Calculated properties

Calculations on Al substituting for Zn in YZnGa [P63mc] (1 in 8) with HSE06 yield an average DOS within approximately ±0.4 eV of the Fermi level of 0.240 states/eV per atom.
With HSE12, we obtain for a neutral Ga vacancy (4-fold site) in YZn2Ga2 [P4/nmm] (30-atom cell) an average DOS within approximately ±0.4 eV of the Fermi level of 0.235 states/eV per atom.